crystal & space group & case & functional & remark & result \\
\hline
AlN(0001) with a mixed termination of 75% Al–NH$_{2}$ and 25% Al–NH$_{3}$, after Cl replaces 3.0 × 10¹⁴ NH$_{2}$ per cm² & - & reaction NH2(surface) + 1/2 Cl2(g) → Cl(surface) + 1/2 N2(g) + H2(g), 1.00 nm² surface cell & r2SCAN+rVV10 & not checked against measurements; the polar slab has an unscreened field & mean energy change of the reaction on going from zero to this coverage -0.97 eV \\
isolated neutral Mg–Te atom pair & - & positive sign corresponds to δ+ on Te, lowest electronic state obtained & scalar-relativistic r2SCAN & the basis may hold a barely bound electron too tightly & dipole at 0.4 Å internuclear separation 0.00 D \\
NiAs-type PtSb & #194 & after r2SCAN structural relaxation & HSE06 + Boltzmann transport with a constant mean free path & the same calculation in r2SCAN missed its lab check & apparent carrier concentration from the magnitude of the mean Hall coefficient at 295 K 4.76 ×10²² cm⁻³; μ$_{H}$(295 K) per nm of mean free path 1.17 cm² V⁻¹ s⁻¹ \\
otherwise clean Si(001)-2×1, strained by +3.0% in its plane & - & reaction BH2* → BH* + H* (decomposition of an adsorbed fragment; the group's H moves to a surface Si atom that is three or more bonds from its site, and its B atom bonds to a surface Si atom that is two bonds from its site) at the two atoms of one dimer (Si-BH2 and Si-H), 2.51 nm² cell & transition-state theory on HSE06-D3(BJ)//r2SCAN+rVV10 & r2SCAN+rVV10 missed its lab check on barriers; a bare dimer is flat rather than buckled in some state; a spin crossing wasn't calculated; on this stretched face a flat dimer may be lower; the surface rearranged as it relaxed & log10 of the rate constant in s⁻¹ at 400 °C -1.9; log10 of the rate constant in s⁻¹ at 600 °C 1.6; log10 of the rate constant in s⁻¹ at 800 °C 3.8; log10 of the rate constant in s⁻¹ at 1000 °C 5.4 \\
gaseous Cu(OMe)2 & - & name: dimethoxocopper & ωB97M-V//ωB97X-D3(BJ) & not checked against measurements; spin-contaminated & ionization energy without geometry relaxation 8.97 eV \\
SiH3Br adsorbed on Mo(111) & - & - & r2SCAN+rVV10//rev-vdW-DF2 & the same calculation in rev-vdW-DF2 missed its lab check & ΔE$_{ads}$ (negative for stable adsorption) -2.33 eV; formation energy referenced to gas-phase SiH$_{4}$, HBr and H$_{2}$ -3.10 eV \\
gaseous TaClBr4⁻ & - & doublet, anion of: tetrabromochlorotantalum & ωB97X-D3(BJ) & - & Ta–Cl distance 2.309 Å; distance from the Ta centre to the nearest ligand Br atom 2.476 Å; max. central atom-ligand distance d(Ta-Br) 2.547 Å; smallest Br–Ta–Br valence angle 90 deg; widest Br–Ta–Br angle 179 deg; smallest Br–Ta–Cl bond angle 91 deg \\
gaseous CoBr(CO)2 & - & name: bromodicarbonylcobalt & ωB97M-V//ωB97X-D3(BJ) & - & spin multiplicity of the ground state 3 \\
NbBr* + * → Nb* + Br* on Si-terminated NbSi$_{2}$(10-12), with * a surface site & - & - & harmonic transition-state theory on optB88-vdW//rev-vdW-DF2 & the same calculation in rev-vdW-DF2 missed its lab check on barriers; the surface itself rearranges & base-10 logarithm of the per-site reverse rate constant in s⁻¹ at 300 °C and unit coverages 10.4 \\
amorphous InGaZnO4 of low density (4.75 g/cm³) & - & Ga atom (bonded to 4 O at 1.80 to 1.90 Å), defect-free, quenched sample 2 & LAK on r2SCAN geometries & such values missed their lab check; a learned potential made the glass & C_Q(⁷¹Ga) 20.1 MHz \\
Fe(PF$_{3}$)$_{3}$ → Fe(PF$_{3}$)$_{2}$ + PF$_{3}$ (gas phase) & - & - & B2GP-PLYP-D3(BJ)//ωB97X-D3(BJ) & not checked against measurements; spin-contaminated & bond dissociation energy (BDE) at 0 K 1.74 eV \\
P at the Σ3 (112) symmetric tilt boundary with a [1-10] tilt axis in fcc copper & - & 1.6 solutes per nm² of boundary & r2SCAN meta-GGA & this method missed its lab check & segregation energy at the most stable site, relative to the most stable site in bulk Cu (negative = bound) -0.35 eV \\
α-cristobalite SiO$_{2}$(101) with 4.9 Q³ silanols/nm² & - & surface O atom (bonded to Si, and to Si of the adsorbate; 0.3 Å below the adsorbate-free surface's top heavy atom) beside the adsorbed product of the step O-H* + SiH2(NHtBu)2 → O-SiH2(NHtBu)* + tBuNH2, adsorbate coverage of 0.61 per nm² & r2SCAN ΔSCF on r2SCAN+rVV10 geometries & its lab check passed, but had no case like this; the product may have lower forms & E$_{B}$(O 1s) (adsorbate-free surface E$_{vac}$ = 0, calibrated to one experimental line) 537.91 eV; oxygen 1s core-electron binding energy shift (ΔCEBE) from the same level in the substrate -0.06 eV; O 1s initial-state shift vs. the substrate line -0.04 eV; relaxation contribution to the O 1s chemical shift with respect to the substrate peak -0.02 eV \\
aqueous cleavage of the Ge-O bond of GeH2(GeH3)-OH (a cluster model of germanium) by F⁻ & - & explicit solvation by 3 further H2O, 1 mol dm⁻³ etchant, by an associative mechanism & r2SCAN-D4/SMD//B3LYP-D4 & this method missed its lab check & Gibbs free energy of the reactant complex relative to the separated reactants at 25 °C 23.0 kJ/mol; Gibbs free energy of the intermediate (adduct) relative to the separated reactants at 25 °C 43.3 kJ/mol; ΔG$_{PC}$ relative to isolated reactants (T = 25 °C) 34.1 kJ/mol \\
YAG (YAG) & - & O-site S & DD-RSH-CAM & this charge state isn't settled & d$_{min}$(S–Al), q = -1 2.11 Å; displacement of S from the lattice site in charge state -1 0.17 Å \\
CH$_{3}$Br(ads) → CH$_{3}$(ads) + Br(ads) on TiSi(210) (Si termination, b < c < a setting) & - & - & rev-vdW-DF2 & this method missed its lab check & forward barrier E$_{a}$,fwd, referenced to the adsorbed reactant 0.75 eV; E$_{a}$,app (from the gas-phase reactant) -0.05 eV \\